VASP (PBE) predicts that 2H-C (20 µm thick, doping 2.8e16 cm⁻³) (remark: an upper limit) has a log₁₀ of the tunnelling current density Jt at the breakdown voltage of -20 A/cm².